First-principles data

We ran r2SCAN+rVV10 on hydroxylated wurtzite ZnO(0001), with 5.6 bridging OH per nm², after adsorbing 0.9 HCl per nm² (1.08 nm² cell) (remark: a rebuilt layer, which a real surface needn't reach; the polar slab has an unscreened field) and found that its vacuum potential energy step change from the unmodified surface, relative to the deep-slab potential is 1.30 eV.
When the (1̄11) surface of monoclinic HfO₂, bare at first, after ligand exchange of 1.5 O per nm² at a ratio of 2 Br per O (lateral cell area of 1.31 nm²) is calculated with RPBE//r2SCAN+rVV10, the vacuum potential energy step change from the unmodified surface, relative to the deep-slab potential is 0.70 eV.
We ran RPBE//r2SCAN+rVV10 on silicon (111), monolayer hydrogen-terminated (one H per top Si atom), after 0.9 H per nm² are replaced by chlorine (lateral cell area of 1.15 nm²) (remark: r2SCAN+rVV10 missed its lab check on level shifts) and found that its vacuum potential energy step change from the unmodified surface, relative to the deep-slab potential is 0.20 eV.
We ran HSE06//r2SCAN+rVV10 on initially bare amorphous Al2O3, after adsorbing 2.7 HF per nm² (1.11 nm² cell) (remark: a rebuilt layer, which a real surface needn't reach; one patch of a glass that a learned potential made) and found that its vacuum potential energy step change from the unmodified surface, relative to the deep-slab potential is 0.66 eV.
We ran rev-vdW-DF2//r2SCAN+rVV10 on F-substituted anatase TiO₂(101), with 1.7 O/nm² of the initially bare surface replaced by 2 F per O (lateral cell area of 1.16 nm²) and found that its vacuum potential energy step change from the unmodified surface, relative to the deep-slab potential is 0.69 eV.
We ran RPBE//r2SCAN+rVV10 on Cl-exchanged β-Si₃N₄(0001) (initially 6.0 NH₂ and 6.0 NH per nm², 2.0 NH₂ per nm² replaced by Cl) (lateral cell area of 1.50 nm²) and found that its vacuum potential energy step change from the unmodified surface, relative to the deep-slab potential is 0.81 eV.
When hydroxylated m-ZrO₂(1̄11) [4.5 bridging OH nm⁻², 3.0 OH nm⁻² → Cl] (lateral cell area of 1.33 nm²) is calculated with HSE06//r2SCAN+rVV10, the vacuum potential energy step change from the unmodified surface, relative to the deep-slab potential is 1.08 eV.
We ran RPBE//r2SCAN+rVV10 on Si0.5Ge0.5(100), with OH on each dimer's Si and H on its Ge, on alternate sides of the row, after replacing 3.3 OH per nm² by Cl (lateral cell area of 1.23 nm²) (remark: one random arrangement of the alloy; r2SCAN+rVV10 missed its lab check on level shifts) and found that its vacuum potential energy step change from the unmodified surface, relative to the deep-slab potential is 0.95 eV.
We ran rev-vdW-DF2//r2SCAN+rVV10 on initially bare AlN(101̄0), after replacing 2.2 N per nm² by 3 Br each (lateral cell area of 0.93 nm²) and found that its vacuum potential energy step change from the unmodified surface, relative to the deep-slab potential is 1.25 eV.
When hydroxylated bixbyite In₂O₃(111), with 3.4 bridging OH per nm², after replacing 3.4 OH per nm² by Br (lateral cell area of 1.78 nm²) is calculated with RPBE//r2SCAN+rVV10, the vacuum potential energy step change from the unmodified surface, relative to the deep-slab potential is 1.53 eV.